Simulation summary

KHgNiCl6 [C2] by r2SCAN+U+rVV10 → minimum nickel–chlorine bond distance d_min 2.33 Å, minimum mercury–chlorine bond distance d_min 2.52 Å, minimum potassium–chlorine bond distance d_min 3.06 Å